Pt3O8 (R-3, no. 148) / MACE-MPA-0 (machine-learned potential) / C44 86.86 GPa / Poisson's ratio from the Hill-averaged bulk and shear moduli 0.209 / longitudinal sound speed in the polycrystalline material 4.364 km/s / transverse sound velocity vt of the polycrystalline aggregate 2.646 km/s / ΘD (elastic) 389.9 K
CaAu2Se2 (P-3m1, no. 164) / PET-OMAD-S (machine-learned potential) / C44 6.95 GPa / Poisson's ratio from the Hill-averaged bulk and shear moduli 0.356 / longitudinal sound speed in the polycrystalline material 2.918 km/s / transverse sound velocity vt of the polycrystalline aggregate 1.380 km/s / ΘD (elastic) 161.1 K
Nb2FeIr (P4/mmm) / MACE-MPA-0 (machine-learned potential) / C44 42.68 GPa / Poisson's ratio from the Hill-averaged bulk and shear moduli 0.412 / longitudinal sound speed in the polycrystalline material 4.349 km/s / transverse sound velocity vt of the polycrystalline aggregate 1.679 km/s / ΘD (elastic) 227.2 K
InSbSe2 (R-3m, no. 166) / PET-OMat-S (machine-learned potential) / C44 27.70 GPa / Poisson's ratio from the Hill-averaged bulk and shear moduli 0.327 / longitudinal sound speed in the polycrystalline material 3.377 km/s / transverse sound velocity vt of the polycrystalline aggregate 1.711 km/s / ΘD (elastic) 187.8 K
TaHf2C2 (R-3m, no. 166) / MACE-MPA-0 (machine-learned potential) / C44 55.31 GPa / Poisson's ratio from the Hill-averaged bulk and shear moduli 0.289 / longitudinal sound speed in the polycrystalline material 4.933 km/s / transverse sound velocity vt of the polycrystalline aggregate 2.687 km/s / ΘD (elastic) 368.7 K
Sr2CoO2ClI (I4mm) / PET-OMat-S (machine-learned potential) / C44 9.79 GPa / Poisson's ratio from the Hill-averaged bulk and shear moduli 0.267 / longitudinal sound speed in the polycrystalline material 3.573 km/s / transverse sound velocity vt of the polycrystalline aggregate 2.015 km/s / ΘD (elastic) 239.5 K
GdNiO2 (R-3m, no. 166) / MACE-MPA-0 (machine-learned potential) / C44 39.32 GPa / Poisson's ratio from the Hill-averaged bulk and shear moduli 0.316 / longitudinal sound speed in the polycrystalline material 5.434 km/s / transverse sound velocity vt of the polycrystalline aggregate 2.817 km/s / ΘD (elastic) 364.1 K
Zr2Nb2FeCo (P4212, no. 90) / PET-OMat-S (machine-learned potential) / C44 29.82 GPa / Poisson's ratio from the Hill-averaged bulk and shear moduli 0.423 / longitudinal sound speed in the polycrystalline material 4.644 km/s / transverse sound velocity vt of the polycrystalline aggregate 1.693 km/s / ΘD (elastic) 222.6 K
Sr2PtAuGa12 (I4/mmm, no. 139) / PET-OMAD-S (machine-learned potential) / C44 27.18 GPa / Poisson's ratio from the Hill-averaged bulk and shear moduli 0.349 / longitudinal sound speed in the polycrystalline material 3.594 km/s / transverse sound velocity vt of the polycrystalline aggregate 1.733 km/s / ΘD (elastic) 215.5 K
IrAl2 (Fm-3m, no. 225) / r2SCAN / C44 49.39 GPa / Poisson's ratio from the Hill-averaged bulk and shear moduli 0.364 / longitudinal sound speed in the polycrystalline material 5.125 km/s / transverse sound velocity vt of the polycrystalline aggregate 2.366 km/s / ΘD (elastic) 310.6 K
Hg7Se5Te2 (R3m, no. 160) / PET-OMAD-S (machine-learned potential) / C44 10.35 GPa / Poisson's ratio from the Hill-averaged bulk and shear moduli 0.379 / longitudinal sound speed in the polycrystalline material 2.787 km/s / transverse sound velocity vt of the polycrystalline aggregate 1.230 km/s / ΘD (elastic) 132.4 K
Ti2RuNiAs2 (I-42d, no. 122) / MACE-MPA-0 (machine-learned potential) / C44 53.29 GPa / Poisson's ratio from the Hill-averaged bulk and shear moduli 0.360 / longitudinal sound speed in the polycrystalline material 5.756 km/s / transverse sound velocity vt of the polycrystalline aggregate 2.690 km/s / ΘD (elastic) 356.4 K
HgPt5Pd2 (I4/mmm, no. 139) / MACE-MPA-0 (machine-learned potential) / C44 69.34 GPa / Poisson's ratio from the Hill-averaged bulk and shear moduli 0.380 / longitudinal sound speed in the polycrystalline material 3.768 km/s / transverse sound velocity vt of the polycrystalline aggregate 1.657 km/s / ΘD (elastic) 220.5 K
MgY2 (I4/mmm, no. 139) / SevenNet-0 (machine-learned potential) / C44 11.31 GPa / Poisson's ratio from the Hill-averaged bulk and shear moduli 0.409 / longitudinal sound speed in the polycrystalline material 3.703 km/s / transverse sound velocity vt of the polycrystalline aggregate 1.453 km/s / ΘD (elastic) 159.0 K
TaNb7 (I4/mmm, no. 139) / GFN1-xTB (tight binding) / C44 48.16 GPa / Poisson's ratio from the Hill-averaged bulk and shear moduli 0.333 / longitudinal sound speed in the polycrystalline material 4.275 km/s / transverse sound velocity vt of the polycrystalline aggregate 2.138 km/s / ΘD (elastic) 268.7 K
Sr2ErPt4Al3 (P-4m2) / PET-OMat-S (machine-learned potential) / C44 24.81 GPa / Poisson's ratio from the Hill-averaged bulk and shear moduli 0.370 / longitudinal sound speed in the polycrystalline material 3.509 km/s / transverse sound velocity vt of the polycrystalline aggregate 1.594 km/s / ΘD (elastic) 192.0 K
Ti3Co4Rh (R-3m) / PET-OMat-S (machine-learned potential) / C44 51.72 GPa / Poisson's ratio from the Hill-averaged bulk and shear moduli 0.374 / longitudinal sound speed in the polycrystalline material 5.618 km/s / transverse sound velocity vt of the polycrystalline aggregate 2.519 km/s / ΘD (elastic) 361.8 K
Ta2Si (I4/mmm) / PET-OMat-S (machine-learned potential) / C44 73.33 GPa / Poisson's ratio from the Hill-averaged bulk and shear moduli 0.317 / longitudinal sound speed in the polycrystalline material 4.784 km/s / transverse sound velocity vt of the polycrystalline aggregate 2.477 km/s / ΘD (elastic) 323.4 K
Ca4CdSn2 (R-3m) / PET-OMat-S (machine-learned potential) / C44 22.10 GPa / Poisson's ratio from the Hill-averaged bulk and shear moduli 0.214 / longitudinal sound speed in the polycrystalline material 4.048 km/s / transverse sound velocity vt of the polycrystalline aggregate 2.440 km/s / ΘD (elastic) 253.5 K
Ni2InBi (P4mm) / r2SCAN / C44 -38.47 GPa
VRuCoAl (P4mm, no. 99), on the lattice of VRuCoGa / PET-OMat-S (machine-learned potential) / C44 98.90 GPa / Poisson's ratio from the Hill-averaged bulk and shear moduli 0.286 / longitudinal sound speed in the polycrystalline material 6.422 km/s / transverse sound velocity vt of the polycrystalline aggregate 3.513 km/s / ΘD (elastic) 497.1 K
Al3SbO7 (R3m, no. 160), on the lattice of Al3PO7 / MACE-MPA-0 (machine-learned potential) / C44 94.33 GPa / Poisson's ratio from the Hill-averaged bulk and shear moduli 0.342 / longitudinal sound speed in the polycrystalline material 7.383 km/s / transverse sound velocity vt of the polycrystalline aggregate 3.617 km/s / ΘD (elastic) 553.4 K
GdNiGa4Ge2 (R-3m, no. 166) / MACE-MPA-0 (machine-learned potential) / C44 23.65 GPa / Poisson's ratio from the Hill-averaged bulk and shear moduli 0.314 / longitudinal sound speed in the polycrystalline material 3.930 km/s / transverse sound velocity vt of the polycrystalline aggregate 2.046 km/s / ΘD (elastic) 254.6 K
SnSi6C3Ge4 (R3m, no. 160) / PET-MAD-S 1.6 (machine-learned potential) / C44 50.82 GPa / Poisson's ratio from the Hill-averaged bulk and shear moduli 0.266 / hardness (Vickers, empirical estimate) 8.769 GPa / longitudinal sound speed in the polycrystalline material 6.536 km/s / transverse sound velocity vt of the polycrystalline aggregate 3.693 km/s / ΘD (elastic) 474.7 K